Computed values

According to SevenNet-l3i5 (machine-learned potential), a (100)-oriented PtPb2 surface (I4/mcm, No. 140) (13.9 Å thick film) has a surface energy per unit area of 0.34 J/m^2.

According to DFT-r2SCAN, a neutral Ni antisite on the Pt site (Ni_Pt) in Fe3PtPdNi3 (P4mm, No. 99) (supercell of 32 atoms) has an avg. 1NN radial relaxation around the defect (+ outward, − inward) of -0.049 Å and a maximum host-atom displacement of 0.052 Å.

According to DFT-PBEsol, VCr4Ir5 (P4/mmm) has a C33 of 509.9 GPa, a C44 of 218.5 GPa and a Hill-averaged Poisson ratio of 0.264.

According to DFT-r2SCAN, Cd substituting for Al in AlVO4 (F-43m) (1 in 8) has a total spin moment ms of the cell of 1 μ_B and a largest local magnetic moment (spin contribution) of 0.093 μ_B.